RPBE on rescaled r²SCAN geometries predicts that a suspended (10$\bar{1}$0)-oriented film, 0.46 nm in thickness, of Al$_{3}$Ir in P6$_{3}$/mmc (4-layer slab, Al-terminated on both sides) (remark: this method missed its lab check on elements' work functions; partly reconstructed from the ideal cut) has an electron work function of 4.30 eV.
r²SCAN+rVV10 gives the band of the bend of OH bonded to Si (mixed with the bend of OH bonded to Ru and Si; the lower in wavenumber of 2 such; one mode per cell) at the reacting site before the step O-H* + O-Ru(EtCp)* → (O)2Ru* + EtCpH (earlier: Ru(EtCp)(dmpd) binds at O-H and loses dmpd as Hdmpd; dmpd = 2,4-dimethylpentadienyl) on amorphous SiO2 with 4.1 OH per nm² (1.5 nm² cell) (remark: such values missed their lab check in r2SCAN+rVV10; one small patch, and a learned potential made the glass) a harm. freq. of 966 cm⁻¹.
r²SCAN predicts that a Ta atom (bonded to 5 O at 1.83 to 2.14 Å; 2.4 Å from the defect's centre; 3.3 Å into the amorphous Ta2O5 from the electrode's outer plane) at an O vacancy (1.9 Å into the amorphous Ta2O5 from the electrode's outer plane) in a stack of a-Ta$_{2}$O$_{5}$ between two TiN(001) contacts (5.2 extra O/nm²) (remark: one small model of the interface; a lower structure may be missing) has a Ta Bader charge (ground state) of 2.95 e and a number of extra electrons on the core-ionised atom in bands within approximately 1 eV of the Fermi level of 0.32.
HSE06 on r²SCAN geometries predicts that an In atom (bonded to 5 O; to 6 O without the defect; 2.46 Å from the defect) at an O vacancy holding one H (charge +1; as H on metal; the missing O was bonded to 2 In, 1 Ga and 1 Zn; nearest metals Ga at 1.8 Å, Zn at 2.1 Å, In at 2.2 Å, In at 2.5 Å and In at 3.4 Å) in a-InGaZnO (In:Ga:Zn = 3:2:1) (remark: such values missed their lab check, which had only other elements; a learned potential made the glass) has a QCC C_Q for In-115 of -235 MHz.
HSE06 on r²SCAN geometries gives Ge (Fd-3m) with Be on 1.56% of the Ge sites (6.8×10²⁰ cm⁻³) (periodic array of neutral dopants, at the undoped r2SCAN lattice, no spin-orbit coupling, conduction band edge taken at L) (remark: not checked against measurements) a doping-induced shift of the lowest level of the split conduction band edge of 0.057 eV, a Bloch spectral weight of the lowest-lying level of the split CB edge of 83 %, a conduction band edge shift ΔE$_{c}$ on doping (second-lowest split level) of 0.286 eV and a spectral weight of the second-lowest CBM-derived level of 14 %.
PBEsol on r²SCAN geometries gives Zn_Zr in a-Zr$_{41}$Si$_{11}$N$_{48}$ (arithmetic mean over sites) (remark: not checked against measurements; a learned potential made the glass) a substitution energy with bulk Zn and bulk Zr as reference states of 3.33 eV.
r²SCAN predicts that a sodium dopant on a gold site in AuAl$_{2}$ (purple plague) in Fm$\bar{3}$m has a partial charge on sodium from Bader analysis of 0.65 e, a magnetic moment on the Na atom of 0 μ_B, a trace of the relaxation volume tensor of 14.1 Å3 and a shortest sodium-aluminum distance of 2.82 angstrom.
r²SCAN gives (111) cleavage with Ag replacing Cu atoms at the fracture plane in Cu (copper) in Fm$\bar{3}$m (18.09 Ag atoms/nm² (1 per primitive in-plane cell), charge-neutral supercell, cleaved between atomic layers 2.06 Å apart) a traction at a rigid opening displacement of 0.25 Å of 12.3 GPa, a traction at a rigid opening displacement of 0.45 Å of 14.4 GPa, a traction at a rigid opening displacement of 0.49 Å of 14.4 GPa, a traction at a rigid opening displacement of 0.65 Å of 13.9 GPa, a traction at a rigid opening displacement of 0.9 Å of 11.7 GPa and a traction at a rigid opening displacement of 1.4 Å of 7.30 GPa.
HSE06 predicts that a vacant arsenic site near the boundary between the Al$_{2}$O$_{3}$ overlayer and gallium-terminated GaAs(001) (interface 1 (Al$_{2}$O$_{3}$ on the upper cation-terminated (001) face of GaAs), 7.6 Å into GaAs, bonded to 4 Ga) (remark: one site in one model; one charge is only metastable; this method missed its lab check) has a defect level (+2/+1) above E$_{V}$ of a-Al$_{2}$O$_{3}$ of 2.40 eV and an E$_{CBM}$(a-Al$_{2}$O$_{3}$) − ε(+2/+1) of 3.04 eV.
r²SCAN predicts that an O atom (bonded to 2 In and 2 Zn; 2.78 Å from the defect) at an O vacancy (charge +2; the missing O was bonded to 2 In and 2 Zn; nearest metals In at 2.4 Å, Zn at 2.5 Å, Zn at 2.7 Å, In at 2.8 Å and Zn at 2.9 Å) in amorphous indium zinc oxide with an atomic In:Zn ratio of 1:2 (remark: not checked against measurements; a learned potential made the glass; includes a lasting rearrangement of the glass; without the cell's charged background, about 0.2 eV higher per unit of positive charge; with the core hole its sign may differ) has an O 1s binding energy shift without final-state effects, relative to the O average in the defect-free film of 0.93 eV and an O 1s binding energy shift in the initial-state approximation, relative to the same atom without the defect of 0.59 eV.
HSE06 ΔSCF on r²SCAN+rVV10 geometries predicts that a surface In atom (bonded to 4 O; 1.2 Å below the adsorbate-free surface's top heavy atom) beside the adsorbed product of the step O-H* + O-ZnEt* → (O)2Zn* + C2H6 (earlier: ZnEt2 binds at O-H and loses Et as C2H6) on amorphous InGaZnO$_{4}$ bearing 6.9 OH groups per square nanometer (coverage 0.86 × 10¹⁴ cm⁻²) (remark: its lab check passed, but had no case like this; one small patch, and a learned potential made the glass; the surface is metastable, as it has a lower form; the product may have lower forms) has an In 3d5/2 chemical shift referenced to the substrate's own In 3d5/2 line of 0.73 eV.
HSE06 gives a sodium dopant on an aluminum site in AlGa$_{3}$P$_{4}$ in P$\bar{4}$3m (alloy with an ordered atomic arrangement) (remark: this charge state isn't settled) a nearest-neighbour Na–P distance, charge state -2 of 2.54 angstrom and a distance of the Na atom from the lattice site, charge -2 of 0.02 angstrom.
r²SCAN gives BAs (boron arsenide) in F$\bar{4}$3m (uniaxial tension along [111] superimposed on a constant hydrostatic pressure of 8 GPa, other stress components relaxed, stress and strain relative to the hydrostatic state) a smallest boron–arsenic separation at maximum stress between atoms that were neighbours at zero strain of 2.05 angstrom and a largest separation of initially neighbouring boron and arsenic atoms at the highest stress reached of 2.43 angstrom.
r²SCAN predicts that interstitial Li in TiB2 in P6/mmm has a partial charge on lithium from Bader analysis of 0.75 e, a magnetic moment on the Li atom of 0 μ_B, a trace of the relaxation volume tensor of 8.7 Å3, a shortest lithium-boron distance of 1.83 angstrom and a shortest lithium-titanium distance of 1.97 angstrom.
rev-vdW-DF2//r²SCAN+rVV10 gives the reaction HF(g) → F(surface) + 1/2 H2(g) on initially bare W(100), after adsorbing 20.0 F per nm² (0.80 nm² cell) (remark: r2SCAN+rVV10 missed its lab check; a rebuilt layer, which a real surface needn't reach; r2SCAN+rVV10's magnetism here may be an artefact) a mean reaction energy between zero coverage and this coverage of -1.11 eV.
r²SCAN-D4//ωB97X-D3(BJ) gives the reactant-complex minimum on the gas-phase potential energy surface for the oxidative addition RhCl(CO)$_{2}$ + SiHCl$_{3}$ → RhH(SiCl$_{3}$)Cl(CO)$_{2}$ (multiplicity = 1) (remark: not checked against measurements) a ΔH_298 with respect to the isolated reactants of -57.2 kJ mol⁻¹.
DD-r²SCAN gives Be on Al's site next to Zr on Al's site in wurtzite AlN in P63mc (in its lowest form at each charge) (remark: its two charges lie on unlike sites or axes; not checked against measurements) a (0/+1) charge transition level above the VBM of 0.97 eV, a pressure coefficient of the (+1/0) transition level relative to the valence band maximum of -20 meV/GPa and a pressure coefficient of the energy separation from the (+1/0) level up to the CBM of 64 meV/GPa.
r²SCAN gives an O atom (of a hydroxyl; neighbours Zn at 1.92 Å (which has 4 O), Zn at 2.11 Å (4 O), Zn at 2.21 Å (4 O); H at 0.976 Å; 0.98 Å from the defect) at interstitial H (charge +1; as a hydroxyl; nearest metals Zn at 2.4 Å, Zn at 2.4 Å, Zn at 2.4 Å, Zn at 2.7 Å and Ga at 2.7 Å) in amorphous gallium zinc oxide with an atomic Ga:Zn ratio of 1:1 (remark: such values missed their lab check; a learned potential made the glass) a C_Q(¹⁷O) of -6.02 MHz and an electric field gradient asymmetry parameter of 0.75.
HSE06 predicts that a manganese dopant on a zirconium site in baddeleyite (zirconia) (charge -2, spin 5/2, about C1 symmetry, nucleus: O with 3 Zr at 2.10 to 2.21 Å and 1 Mn at 2.33 Å, 2.33 Å from the atom with the most spin) has a Fermi contact hyperfine coupling a$_{iso}$ of ¹⁷O of -5.55 MHz, a ¹⁷O anisotropic HFCC A$_{aniso}$ (A∥ = A$_{iso}$ + 2A_aniso) of -1.11 MHz, an oxygen-17 quadrupole coupling constant (QCC) of 0.53 MHz, an asymmetry parameter η of 0.45, a Voronoi spin population of the atom of 0.036 electrons and a net s-electron spin within the atom's projector augmented-wave sphere of 0.003 electrons.
PBE0-D3(BJ)//ωB97X-D3(BJ) gives the gas-phase proton-transfer reaction Al(C$_{2}$H$_{5}$)(NH$_{2}$)$_{2}$ + NH$_{3}$ → Al(NH$_{2}$)$_{3}$ + C$_{2}$H$_{6}$ (remark: the same calculation in ωB97M-V missed its lab check on activation energies) an enthalpy of activation at 298 K (singlet pathway, from separated reactants) of 29.7 kJ mol⁻¹.
r²SCAN+rVV10 gives the reaction InMe3 → InMe2* + Me* (dissociative adsorption) on bare wurtzite ZnO(10-10) (1.34 nm² cell) (remark: not checked against measurements) a ΔE$_{ads}$ before reaction (negative if bound) of -1.92 eV and a product energy referenced to the separated reactants of -2.08 eV.
PBEsol ΔSCF on r²SCAN+rVV10 geometries gives a W atom (bonded to 6 F, and to O of the surface) of intact adsorbed WF6 on F/a-HfO$_{2}$ at 6.7 F atoms nm⁻² (coverage 0.84 × 10¹⁴ cm⁻²) (remark: not checked against measurements; one small patch, and a learned potential made the glass; the surface is metastable, as it has a lower form; a bond of the surface opens; less sure, as electrons probably drifted into a level that the hole pulls down; less sure for a transition metal in a compound) a W 4f7/2 chemical shift referenced to the tungsten atom bonded to 6 F in the free WF$_{6}$ molecule of -2.89 eV.
r²SCAN+rVV10 predicts that wurtzite Al0.75Sc0.25N with Si on 4.17% of the cation sites and C on 4.17% of the anion sites (stress-free, one quasi-random Al34Sc12Si2C2N46 cell, lowest unconstrained path found for polarization reversal in 48 formula units) has a volume per cation at the transition state of 22.73 Å3, a c/a ratio at the transition state of 1.535 and a calculated bandgap (at the transition state) of 3.1 eV.
scalar-relativistic r²SCAN gives an isolated neutral Re–Os atom pair (minimum-energy electronic state among those found) an energy of the next electron configuration found above the lowest at 1.6 Å separation of 0.81 eV, an energy of the next electron configuration found above the lowest at 1.8 Å separation of 0.85 eV and an energy of the next electron configuration found above the lowest at 2 Å separation of 0.68 eV.